Computed values

r2SCAN+rVV10 predicts that the reaction Ta-O + H2O → Ta-OH + H-O of one molecule with one Ta-O bond in Ta$_{2}$O$_{5}$ with an amorphous structure (at one 1.81 Å bond picked as typical, with the attacked Ta bonded to 5 O, and the leaving O to 2 Ta at an angle of 141° to the bond, with the molecule beside it, before it reacts) (remark: a learned potential made the glass; other bonds change too) has a distance from the attacked Ta to the leaving O of 1.82 Å, a distance from the attacked Ta to the molecule's O of 3.62 Å, a distance from the molecule's O to the transferred H of 1.00 Å and a distance from the leaving O to the transferred H of 4.86 Å.